Computed values

Q: What does DFT (r2SCAN) give for SrAu$_{3}$ in Pnma, No. 62?
A: The mean imaginary part of the interband dielectric function from 800 to 2500 nm is 28.

Q: What does r2SCAN+rVV10 give for Sr2Pd2Sb in C2/c?
A: The mean imaginary part of the interband dielectric function from 800 to 2500 nm is 21.